We ran GGA-PBE on the strontium lead titanium oxide SrPbTi2O6 in No. 107 and found that its Hill shear modulus is 42.56 GPa, its Hill-averaged Young's modulus is 106.8 GPa, its stiffness matrix element C11 is 271.8 GPa, its stiffness matrix element C12 is 72.17 GPa and its stiffness matrix element C13 is 69.25 GPa.